Calculated properties

Crystal & Symmetry & Theory & Result \\
\hline
Rb$_{3}$Sr$_{2}$RhO$_{6}$ & C2/m, no. 12 & r²SCAN & site moments (Rh) 0.97 μB \\
Co$_{12}$Pt$_{17}$ & I$\bar{4}$3m, no. 217 & r²SCAN & log moment slope with log volume 0.32; hydrostatic bulk modulus 236 GPa \\